1. barium platinum antimonide (Ba3Pt4Sb2) (P-62m): r2SCAN+rVV10, from the optical spectrum plasma energy of the free electrons 2.77 eV
2. MgCu4Sn (F-43m): r2SCAN, from the optical spectrum plasma energy of the free electrons 4.27 eV